formula & space group & method & remark & mean electron mass [electron masses] \\
\hline
Cu$_{2}$SnBr$_{6}$ & R$\bar{3}$ & TM & - & 0.29 \\
LiNaPb2Br5Cl & P1 & PBEsol & - & 1.10 \\
BiSb$_{5}$Se$_{4}$S$_{2}$Te$_{3}$ & P1 & HSE06+D3 & - & 0.15 \\
KNa$_{2}$YBr$_{5}$Cl & P1 & PBEsol & doubtful & 3.76 \\
Cs$_{3}$AlGa$_{2}$Bi$_{3}$H$_{3}$ & R3 & HISS+SOC & doubtful: the gap is so narrow that the bands may be inverted & 0.03 \\
Hf$_{2}$PtSe$_{4}$Te$_{2}$ & Cm & optB88-vdW & doubtful: the gap is so narrow that the bands may be inverted & 1.38 \\
Al$_{4}$ZrSiO$_{10}$ & Amm2 & mBJ & doubtful & 5.14 \\
Lu4C3 & I-43d & PBEsol & - & 0.10 \\
SrScCuSeTe$_{2}$ & Cmcm & r2SCAN-L & - & 0.58 \\
Li$_{2}$TeF$_{6}$ & P$\bar{3}$1m & HSEsol & doubtful & 1.30 \\
SrYAgSTe$_{2}$ & Cmcm & HISS & - & 0.45 \\
ZnAl2SiAs4 & I-42m & rSCAN & doubtful & 0.35 \\
GaSF & P3m1 & r2SCAN+D3(BJ) & - & 0.28 \\
Ag$_{2}$AlGaSe$_{4}$ & Pc & r2SCAN+SOC & - & 0.14 \\
CdHg$_{3}$S$_{2}$Se$_{2}$ & Amm2 & HSE06 & - & 0.04 \\
HgPF$_{6}$Br & P1 & PBEsol+D3 & - & 0.47 \\
Ga$_{5}$PAs$_{4}$ & I$\bar{4}$m2 & SCAN+rVV10 & - & 0.05 \\
HgZn2S2Se & P3m1 & r²SCAN & - & 0.12 \\
HfV$_{2}$O$_{6}$ & C2/m & r²SCAN & - & 1.70 \\
SrScAgTe$_{3}$ & P2$_{1}$/m & r²SCAN & - & 0.51 \\
Be$_{4}$SbAsN$_{6}$ & Cm & PBEsol & - & 0.39 \\
Cs$_{2}$N$_{3}$Cl & P4/mbm & PBEsol & - & 0.72 \\
CaOCl & C2/m & rVV10 & doubtful & 1.32 \\
SnSi3O8 & P3 & r2SCAN-L & - & 0.78 \\
Sr$_{2}$CaMgCl$_{8}$ & Immm & SCAN+rVV10 & - & 0.59 \\
SnAt$_{2}$ & C2/m & rVV10 & - & 0.17 \\
Cs$_{2}$K$_{4}$I$_{5}$Br & Amm2 & MS-PBEl & - & 0.39 \\
Rb2ReI6 & Fm-3m & r²SCAN & not the ground state; doubtful & 1.03 \\
Ba$_{2}$MgBi$_{2}$ & Cmc2$_{1}$ & HSEsol & - & 0.11 \\
LiBaSr3Bi3O12 & R-3m & TASK & - & 0.42 \\
PtAsN & P2$_{1}$3 & TASK & - & 0.32 \\
LiLuS$_{2}$ & I4$_{1}$/amd & HSE06 & - & 0.35 \\